We ran LDA on Ga₃AuSr (I4mm, no. 107) and found that its formation energy per atom is -0.6 eV atom⁻¹.

When Zn₂Eu₃Ba (P4mm, no. 99) is calculated with r2SCAN, the formation energy per atom is -0.2 eV atom⁻¹.